AlIn₂GaP₃Sb in Pm by DFT-PBEsol => hole mass (harmonic mean over directions) 0.137 m_e, shear modulus (Hill average) 34.42 GPa, Young's modulus (Hill average) 88.04 GPa, highest zone-centre vibration of the computed cell 403.4 cm⁻¹, energy of mixing from In3GaP3Sb and Al3GaP3Sb in the Amm2 structure 4.604 meV/atom, Poisson's ratio (Hill average) 0.279
In₄Al₂P₃SbAs₂ in R3 by DFT (LDA) (remark: doubtful: it includes the strain energy of another functional's geometry) => energy of mixing from In4Al2P3As3 and In4Al2P3Sb3 in the R3 structure 4.401 meV/atom